Simulation summary

Within r2SCAN with semicore states, an O atom (bonded to 3 Ga at 1.87 to 1.95 Å) in amorphous-phase Ga2O3 (no defects, quench #4) (remark: such values missed their lab check; a learned potential made the glass) is found to have a C_Q (e²qQ/h) of ¹⁷O of 5.92 MHz.